DFT results

amorphous InGaZnO4 of low density (5.24 g/cm³), In atom (neighbours O at 2.00, 2.06, 2.12 and 2.12 Å; nearest metal Ga at 3.11 Å; 4.31 Å from the defect) at an O vacancy (charge +1; the missing O was bonded to 2 In and 2 Zn; nearest metals In at 2.2 Å, Zn at 2.4 Å, In at 2.5 Å, Zn at 2.6 Å and Ga at 3.7 Å) / HSE06 on r2SCAN geometries (remark: not checked against measurements; a learned potential made the glass; this method's Ga and In couplings were 30 to 70% too small in two measured radicals; the isotropic part lacks core polarization; this form is never the stable one in HSE06) / isotropic hyperfine constant A_iso of ¹¹⁵In: 80.0 MHz / ¹¹⁵In A-tensor principal value (smallest by absolute value): 76.8 MHz / ¹¹⁵In HFCC (intermediate-magnitude principal component): 77.0 MHz / strongest principal hyperfine coupling to the indium-115 nucleus: 86.3 MHz